crystal, space group, case, functional, interatomic distance of the most elongated Zr-N neighbor pair at 0% strain in tension [angstrom], interatomic distance of the most elongated Zr-N neighbor pair at 1% strain in tension [angstrom], interatomic distance of the most elongated Zr-N neighbor pair at 2.5% strain in tension [angstrom], interatomic distance of the most elongated Zr-N neighbor pair at 5% strain in tension [angstrom], interatomic distance of the most elongated Zr-N neighbor pair at 7.5% strain in tension [angstrom], interatomic distance of the most elongated Zr-N neighbor pair at 10% strain in tension [angstrom]
ZrN, Fm-3m, "in tension along [111], other stresses relaxed", DFT-r2SCAN, 2.293, 2.296, 2.302, 2.312, 2.323, 2.337